DFT results

a free-standing (101) film of 5 cation layers cut from tetragonal (P42/nmc) HfO2, indexed on a 3.6 × 3.6 × 5.2 Å cell, with 2 H2O taken up on each face per 45 Å² cell; one-shot HSE06 on r2SCAN+rVV10 orbitals and geometries (remark: not checked against measurements; it may have no barrier to the lower form; sensitive to the arrangement of H; only metastable; the k-mesh can miss a band edge); IP (average of both sides) 7.70 eV; EA (average of both surfaces) 1.60 eV; calculated bandgap energy (counting any surface states) 6.10 eV